r2SCAN+rVV10 predicts that Sc(MeCp)3 adsorbed on α-cristobalite SiO2(101) with 4.9 single silanols per nm² (undissociated, 0.61 molecules/nm²) (remark: partly dissociated, with a bond stretched by over 18%) has a Bader net charge on the adsorbed molecule or its fragments of 0.06 e and an E_vac(after adsorption) − E_vac(before adsorption) of -0.05 eV.
transition-state theory on r2SCAN+rVV10 gives a single iridium adatom on one pseudomorphic layer of Ir on Cu(111) (remark: not checked against measurements; the adatom is partly embedded, or the surface buckles under it; the added element's arrangement is assumed; the prefactor is assumed, and may be tenfold off) a per-path rate constant for hopping in the lowest-barrier direction at 25 °C of 2.4e+08 s⁻¹, a per-path rate constant for hopping in the lowest-barrier direction at 100 °C of 2.3e+09 s⁻¹, a per-path rate constant for hopping in the lowest-barrier direction at 250 °C of 3.3e+10 s⁻¹ and a per-path rate constant for hopping in the lowest-barrier direction at 400 °C of 1.6e+11 s⁻¹.
ωB97M-V without VV10//ωB97X-D3(BJ) predicts that gaseous As(NH2) (name: amidoarsenic) (remark: a ground state's spin is unsure) has a magnitude of the dipole moment of 1.34 D.
PBE0-D3(BJ) gives the gas-phase reaction BiPh3 + NH3 → BiPh2(NH2) + C6H6 (remark: not checked against measurements; the barrier from the reactants' complex may be much higher) a one-step activation enthalpy at 298 K relative to the separated reactants of 148.9 kJ mol⁻¹ and an entropy of activation at 298 K and 1 bar (elementary step, from separated reactants) of -139 J/(mol K).
harmonic transition-state theory on RPBE//rev-vdW-DF2 gives CH₃C(C)C(CH₂)(CH₃)O(a) → CH₃C(C)C(CH)(CH₃)O(a) + H(a) on the Ru(0001) facet a log10(kf/s⁻¹) at 200 °C of 7.6, a log10(kf/s⁻¹) at 300 °C of 8.5, a log10(kf/s⁻¹) at 400 °C of 9.2 and a base-10 logarithm of the per-site reverse rate constant in s⁻¹ at 300 °C and unit coverages of 6.7.
ωB97M-V//ωB97X-D3(BJ) gives the gas-phase silylation SiH(CH3)3 + SiH4 → CH3Si(CH3)2SiH3 + H2 (remark: not checked against measurements) a ΔHr(T = 298 K) of 21.2 kJ mol⁻¹, a Gibbs free energy change for the reaction at 100 °C and 1 bar of 26.7 kJ mol⁻¹, a Gibbs free energy change for the reaction at 200 °C and 1 bar of 27.9 kJ mol⁻¹, a Gibbs free energy change for the reaction at 300 °C and 1 bar of 28.7 kJ mol⁻¹ and a Gibbs free energy change for the reaction at 400 °C and 1 bar of 29.3 kJ mol⁻¹.
RPBE + dilute-defect thermodynamics gives antisite zirconium on the aluminum sublattice in Al₃Zr (zirconium trialuminide) [I4/mmm, #139] (Al site (4c) in the ZrAl3-type structure) (remark: not checked against measurements) a low-T effective defect formation energy, E_f^eff, for the on-stoichiometry crystal of 2.51 eV.
PBEsol ΔSCF on r2SCAN+rVV10 geometries predicts that a surface Al atom (bonded to 6 Ru and 2 Al, and to 2 F of the adsorbate; 0.2 Å above the adsorbate-free surface's top heavy atom) beside reacted SF6 (split into F3S (on Ru), 2 × F (on Al and Ru) and F (on Al)) on bare RuAl(110) (coverage 1.00 per nm²) (remark: its lab check passed, but had no case like this; other products may be lower) has an Al 2p3/2 relative binding energy (substrate line set to zero) of 1.31 eV.
harmonic transition-state theory on rev-vdW-DF2 gives dissociation of adsorbed AlH₂Br into AlHBr* and H* on Al-terminated Al₃Ta(110) (remark: this method missed its lab check on barriers) a log10(kf/s⁻¹) at 200 °C of 6.3, a log10(kf/s⁻¹) at 300 °C of 7.6, a log10(kf/s⁻¹) at 400 °C of 8.6 and a log10 of the reactive sticking probability at 300 °C of 0.0.
HSE06 on r2SCAN geometries predicts that an O atom (neighbours Ga at 1.87 Å (which has 4 O), In at 2.07 Å (5 O), In at 2.09 Å (3 O); 3.29 Å from the defect) at an O vacancy (charge +1; the missing O was bonded to 3 In; nearest metals In at 1.7 Å, In at 2.2 Å, In at 2.3 Å, In at 3.2 Å and In at 3.6 Å) in amorphous In-Ga-Zn-O (In:Ga:Zn = 10:1:1) (remark: a learned potential made the glass; this form is never the stable one in HSE06) has a local s spin magnetization inside the PAW sphere of 0.004 electrons and a p component of the local spin magnetization in the PAW sphere of 0.047 electrons.
r2SCAN on r2SCAN+rVV10 geometries gives the reaction Si-Si + H2 → Si-H + H-Si of one molecule with one Si-Si bond in a-SiC:H with 42 at.% H (modeled as Si₄₀C₄₄H₆₀) (at one 2.49 Å bond picked for a low product, with the attacked Si bonded to 3 C and 1 Si, and the leaving Si to 1 H, 2 C and 1 Si at angles of 96°, 107° and 119° to the bond) (remark: the same calculation in r2SCAN+rVV10 missed its lab check on reaction energies; the glass is a bond-switching model) an energy change on reaction, starting from the free gas and the gas-free glass (negative when favoured) of -0.74 eV.
rev-vdW-DF2//r2SCAN+rVV10 gives the reaction O-H* + Mo(NMe2)4 → O-Mo(NMe2)3* + HNMe2 (Mo(NMe2)4 = tetrakis(dimethylamido)molybdenum) at a full inhibitor layer of aniline (bound by aniline + OH* → C6H6N* + H2O; 4.5 per nm²), less one molecule per cell, on amorphous Al2O3 with 7.2 OH per nm² (1.11 nm² cell) (remark: not checked against measurements; from a constrained structure, not a true saddle; one patch of a glass that a learned potential made; the slab has a lower form) a ΔETS (vs. separated reactants) of 4.66 eV, an activation barrier from the adsorbed state of 5.27 eV and a ΔETS, inhibited minus uninhibited surface, each at its best site of 5.55 eV.
LDA gives polar orthorhombic (Pca21) Hf0.5Zr0.5O2 with Ce on 6.25% of the cation sites (clamped to the polar phase's (111) plane at -3% biaxial strain, in its own lowest orientation, one quasi-random Hf15Zr15Ce2O64 cell) (remark: not checked against measurements) a min(apc, bpc, cpc) of 4.987 Å, a middle pseudocubic lattice parameter of 5.004 Å and a longest pseudocubic lattice parameter of 5.139 Å.
r2SCAN with semicore states predicts that an O atom (bonded to 2 In and 2 Ga at 1.88 to 2.42 Å) in non-crystalline InGaZnO₄ formed by cooling at 3 kelvin per picosecond (defect-free, melt-quenched sample 4) (remark: such values missed their lab check; a learned potential made the glass; the sign means little, as η is near 1) has a ¹⁷O quadrupole coupling constant (C_Q) of -3.79 MHz.
ωB97M-V//ωB97X-D3(BJ) predicts that the gas-phase ion-pair formation e⁻ + MeCH=NH → CH3CNH⁺ + H⁻ + e⁻ (parent molecule: ethanimine) (remark: not checked against measurements) has a 0 K thermochemical limit for the reaction of 9.44 eV.
r²SCAN gives scandium replacing platinum at the intrinsic stacking fault on the (111) plane in Pt (platinum) [Fm3̄m, #225] (remark: not checked against measurements) a segregation energy at the site closest to the fault plane (negative = bound) of -0.085 eV and a segregation energy at the lowest-energy site near the fault (negative = bound) of -0.120 eV.
rev-vdW-DF2 gives MoO(NH₃)Cl₄ on β-Mo₂N(001) with both Mo and N atoms in the terminating layer a net adsorbate charge (Bader partitioning of the electron density) of -1.57 e, an adsorption-induced work function change at a coverage of one adsorbate per 1.08 nm² of 0.48 eV and a highest unscaled harmonic adsorbate frequency ω_max of 3440 cm⁻¹.
HSE06 on r2SCAN geometries gives the recoil ejection of SiCl from the surface of Cl-modified Si(100) (5.1 Cl atoms/nm² added to the clean p(2×2) buckled-dimer surface) (T = 0 K, supercell area 1.18 nm², outward normal recoil of the whole SiCl species, with its Si atom 1.94 Å deeper than the topmost atom and 3 Si–Si bonds to the surface) (remark: the same calculation in r2SCAN missed its lab check on differences between elements' cohesive energies) a rigid separation energy of neutral SiCl from the surface (no atoms relaxed) of 6.21 eV.
PBE0-D3(BJ)//ωB97X-D3(BJ) predicts that the gas-phase dissociation AsH2(OEt) → AsH(OEt) + H (remark: not checked against measurements) has a bond dissociation energy at 0 K of 2.88 eV.
ωB97M-V//ωB97X-D3(BJ) predicts that Zr(OH)₂⁻ formation by gas-phase elimination of atomic Cl from ZrCl(OH)₂⁻ (remark: not checked against measurements) has an energy change on dissociation at 0 K of 5.46 eV.
rev-vdW-DF2 predicts that the (201) surface of TiSi (titanium monosilicide) [Pnma, #62] (outer planes as cut: Ti/Ti/TiSi/Si at depths of 0.0/0.1/0.7/1.3 Å, axes: 6.5 × 3.6 × 5.0 Å) (remark: not checked against measurements) has a surface energy (at mid-range chemical potentials) of 2.83 J m-2, a surface energy (Si-poor limit) of 2.75 J m-2 and a surface energy (Si-rich limit) of 2.91 J m-2.
r2SCAN+rVV10 predicts that one Ru atom adsorbed on 6% biaxially tensile-strained free-standing monolayer h-BN with a single B vacancy (remark: this method missed its lab check) has an E_ads at the most favorable site, referenced to the isolated atom, positive for binding of 8.87 eV, an energy at the penetration transition state, referenced to the free atom of -8.24 eV, an adsorption energy at the most stable site relative to bulk Ru, negative if more stable than the bulk of -2.20 eV, a transition-state energy for passing through the sheet, relative to bulk Ru of -1.57 eV, an energy at the global minimum site vs. adatom on the pristine sheet of -7.40 eV and an energy at the through-sheet saddle point with respect to an adatom on the defect-free sheet of -6.77 eV.
PBE0-D3(BJ)//ωB97X-D3(BJ) gives the gas-phase dissociative ionization e⁻ + BiMe2 → BiMe + CH3⁺ + 2 e⁻ (remark: not checked against measurements) a 0 K thermochemical limit for the reaction of 11.77 eV.
transition-state theory on optB88-vdW//r2SCAN+rVV10 gives the reaction [C5H7O2]* + MoCl5 → Cl* + [C5H7O2]MoCl4* at a full inhibitor layer of acetylacetone (enol) (bound by Hacac + OH* → C5H7O2* + H2O; 3.0 per nm²), less one molecule per cell, on monoclinic ZrO₂(1̄11), hydroxylated (4.5 bridging OH per nm²) (1.33 nm² periodic slab, gas held at 10 Pa) (remark: not checked against measurements; no saddle was found; other bonds change too; the product can fall back, so it assumes a further step that takes 1 s; the products lie above the transition state; the reference layer relaxed to a lower form; with estimated vibrations) a log10 of the site-normalized net reaction rate in s⁻¹ at 250 °C, with competing channels neglected of -12.9, a log10 of the site-normalized net reaction rate in s⁻¹ at 400 °C, with competing channels neglected of -13.1 and a log10 of the site-normalized net reaction rate in s⁻¹ at 550 °C, with competing channels neglected of -13.3.